- BiIrAs [P2_1/c, No. 14], hole carriers: r2SCAN + SOC (remark: The undoped crystal's own electrons and holes change the coefficient by 10 μV/K or more up to 10¹⁸ per cm³ at 300 K, up to 10²⁰ at 600 K and up to 10²⁰ at 900 K, and the second set's often at heavier doping and lower temperature too. Those values hang on the gap, and on giving electrons and holes the same relaxation time. r2SCAN usually makes a gap too narrow. HSE06 gives these bands a gap of 0.35 eV) 600 K Seebeck coefficient when doped to 1e+18 carriers per cubic centimeter 42 μV K⁻¹, 600 K Seebeck coefficient when doped to 1e+19 carriers per cubic centimeter 125 μV K⁻¹, 600 K Seebeck coefficient when doped to 1e+20 carriers per cubic centimeter 205 μV K⁻¹, 600 K Seebeck coefficient when doped to 1e+21 carriers per cubic centimeter 88 μV K⁻¹